Simulation summary

PBEsol predicts that a two-dimensional crystal of ordered MoSe$_{0.5}$S$_{1.5}$ (remark: doubtful) has an ionization potential of 5.6 eV.

HSE06@PBE predicts that a sheet of GeBiSbTe4 (+3% uniaxial strain along a shortest lattice vector) (remark: doubtful) has an ionization potential of 4.8 eV.

PBEsol gives a two-dimensional crystal of ruthenium titanium chloride RuTiCl$_{6}$ an ionization potential of 5.9 eV.

HSE06@PBE predicts that a two-dimensional crystal of ordered W$_{0.5}$Mo$_{0.5}$S$_{2}$ has an ionization potential of 6.0 eV.

PBE predicts that a two-dimensional crystal of indium selenide InSe (+0.8% uniaxial strain in its plane, at right angles to a shortest lattice vector) has an ionization potential of 5.9 eV.

HSE06@PBE gives a two-dimensional crystal of GeSe an ionization potential of 4.4 eV.

MS2 predicts that a two-dimensional crystal of tungsten selenide WSe$_{2}$ has an ionization potential of 5.2 eV.

PBE gives a two-dimensional crystal of cesium selenide Cs$_{2}$Se an ionization potential of 2.4 eV.

LDA gives a two-dimensional crystal of ordered Sb$_{2}$Se$_{1.5}$Te$_{1.5}$ (+1.5% biaxial strain in its plane) an ionization potential of 5.3 eV.

r²SCAN predicts that a two-dimensional crystal of ordered Mg$_{0.5}$Cd$_{0.5}$Cl$_{2}$ has an ionization potential of 8.3 eV.

PW91 gives a two-dimensional crystal of AlHO$_{2}$ (remark: doubtful) an ionization potential of 6.1 eV.

LDA predicts that a two-dimensional crystal of ordered Ge$_{0.5}$Sn$_{0.5}$SSe (+1.2% uniaxial strain along a shortest lattice vector) has an ionization potential of 6.3 eV.

HSE06@PBE predicts that a two-dimensional crystal of Ge$_{2}$PtS$_{3}$Se$_{3}$ (+2% biaxial strain in its plane) (remark: doubtful) has an ionization potential of 6.2 eV.

HSE06 predicts that a two-dimensional crystal of hafnium sulfide HfS$_{2}$ (+3% uniaxial strain in its plane, at right angles to a shortest lattice vector) has an ionization potential of 6.9 eV.

r2SCAN+rVV10 predicts that a sheet of Sn3V2O8 has an ionization potential of 5.9 eV.

PBEsol+D3(BJ) gives a sheet of MgZnAsCl (-0.5% biaxial strain in its plane) (remark: doubtful) an ionization potential of 5.0 eV.